First-principles data

DFT-r2SCAN gives ordered LiIn$_{0.5}$Al$_{0.5}$S$_2$ in I$\bar{4}$ a density of 2.77 g/cc, an E$_{compound}$ − E$_{competing}$ phases of 1 meV atom⁻¹ and a crystal binding energy relative to isolated atoms of 3.92 eV/atom.

DFT-r2SCAN predicts that ThMnGa$_3$ in P4$_2$/mmc has an atomic volume of 19.1 Å³/atom.